First-principles data

* indium gallium zinc oxide (P2/m, monoclinic), P-on-O substitution (P_O), cation-ordered model, O sublattice site surrounded by 3 In + 1 Zn at 2.12 Å on average, spin moment 0 μB at charge +7 and 1 μB at charge +6, higher-energy local minimum at charge +6: DD-r2SCAN (remark: it has rearranged away from the named sites; one charge is never the lowest (negative U); an unsure charge correction; such barriers missed their lab check, and real ones can be far lower) classical activation energy for hole capture at charge +6, from the CC diagram 0.16 eV
* α-cristobalite SiO₂(101) surface with 4.9 single silanol groups per nm², C atom (in C16H42N4Zr; bonded to 2 H, N and C; one of 8 alike) of reacted Zr(NEt2)4 (turned into C16H42N4Zr (with H2 from the slab, on O)), adsorbed at an areal density of 0.61/nm²: HSE06 ΔSCF on r2SCAN+rVV10 geometries (remark: its lab check passed, but had no case like this; other products may be lower) E_B(C 1s) (adsorbate-free surface E_vac = 0, calibrated to one experimental line) 291.80 eV
* monoclinic hafnium dioxide (P2₁/c, monoclinic), F-vacancy pair (F_O–v_O), O sites: CN = 4 to Hf, d_avg = 2.20 Å, and CN = 3 to Hf, d_avg = 2.08 Å, M = 0 μB (q = -1), 1 μB (q = -2): r²SCAN (remark: a lower electronic state was found; one charge would lose its carrier to a band; from an extrapolated curve; such barriers missed their lab check, and real ones can be far lower) non-radiative electron-capture barrier by Marcus theory, starting from charge state -1 0.23 eV
* Si (Fd-3m), interstitial N at the perfect 60° dislocation, Burgers vector 1/2⟨110⟩, line along ⟨110⟩, glide plane (111), core structure: glide set, with a 5/7 ring and its core atoms paired along the line, one defect per 15.4 Å of line: HSE06 on r2SCAN geometries (remark: the same calculation in r2SCAN missed its lab check) segregation energy to the dislocation with E_F at VBM + 0.23 eV, sign chosen so that positive means attraction 1.78 eV, segregation energy to the dislocation with E_F at VBM + 0.73 eV, sign chosen so that positive means attraction 1.90 eV